DFT results

Formula  Symmetry  Case  Theory  Remark  Electronic density of states near the Fermi level (within about 0.4 eV) [states/eV per atom]
HfZr3TiN5  R3m  Nb substituting for Hf, 1 in 4  DFT-LDA  -  0.330
CoNi2Si6  P-3m1  Au substituting for Co, 1 in 4  DFT-LDA  -  0.274
Al12W  Im-3  -  DFT (PBEsol)  -  0.334
Rh2CuSe4  I4_1/amd  Bi-on-Se substitution (Bi_Se), 1 out of 16  r2SCAN meta-GGA  -  0.361
Sn2CuAu  P3m1  Pb-on-Sn substitution (Pb_Sn) (site 3 of 6), Pb doping level: 16.7%  PBE+D3  -  0.339
silicon carbide  Ama2  -  DFT-LDA  -  0.177
Ga5W2  P4/mbm  -  r2SCAN+rVV10  -  0.379
vacancy-ordered double perovskite WRb2Cl6  -  neutral vacant Cl site (Va_Cl), calculated in a cell of 36 atoms  r2SCAN meta-GGA  doubtful: the average over energy may be far from the value at the Fermi level itself, and can even change the other way  0.837